With PBEsol, we obtain for InGaSSe (space group Pmn21) (remark: without LO-TO splitting) an ω_max(Γ) of 342 cm-1. Calculations on Y substituting for Ca (18-fold site) in Ca3 In4 Mg7 (space group P-1) (1 in 6) with optPBE-vdW yield an electronic density of states near the Fermi level (within about 0.4 eV) of 0.482 states/eV per atom. Calculations on a neutral Al vacancy (site 4 of 5) in Ga2Al5As4Sb3 (space group R3m) (42-atom cell) with TASK (remark: doubtful: the moment doesn't fit the electron count, so bands are partly filled on this k-mesh) yield a cell spin magnetic moment of 2.061 μ_B and a maximum local spin moment of 0.290 μ_B. Calculations on At7 Cd4 Cl1 (space group P1) with HSE06 yield a me* of 0.27 m₀.